First-principles data

Within WC, CuSiF6 (P-1) is found to have a magnetization M of 0.1 μB/atom.